Simulation summary

Q: What does r2SCAN give for an H atom (neighbours Zn at 1.60 Å (which has 3 O), Zn at 1.73 Å (4 O); nearest O at 2.53 and 2.55 Å) at interstitial H (charge -1; as H on metal; nearest metals Zn at 1.6 Å, Zn at 1.7 Å, Ga at 2.7 Å, Zn at 3.1 Å and In at 3.1 Å) in InGaZnO4 (amorphous, low density, 5.24 g/cm³) (remark: such values missed their lab check, which had only other elements; a learned potential made the glass; usually not the lowest form at this charge)?
A: The quadrupole coupling C_Q of ²H is 0.087 MHz and the field-gradient asymmetry η is 0.03.